{"compound": "Cd2SSe", "space_group": "Pmc2_1", "method": "DFT-PBEsol", "mean atomic volume [Å³ per atom]": 26.5}
{"compound": "In2NAs", "space_group": "P3m1", "system": "ε_biax = +1% in the (0001) plane, all other strains zero", "method": "MACE-MPA-0 (machine-learned potential)", "ΔE vs. the undeformed cell [meV/atom]": 2.168, "mean in-plane stress (negative in compression) [GPa]": 1.559}
{"compound": "rhombohedral BaTiO3", "space_group": "R3m", "system": "at 5 GPa", "method": "DFT-r2SCAN", "computed direct gap Eg,dir [eV]": 3.159, "experiment": "BaTiO3 (tetragonal, P4mm) at ambient pressure: smallest direct gap = 3.05 eV (single crystal, 298 K, from k^2 extrapolation, optical absorption edge)"}
{"compound": "InAlB2Sb4", "space_group": "Cm", "system": "-3% equibiaxial strain in (001)", "method": "PBE+SOC", "mean density of states in a window of roughly ±0.2 eV centred on EF [states/eV per atom]": 0.150}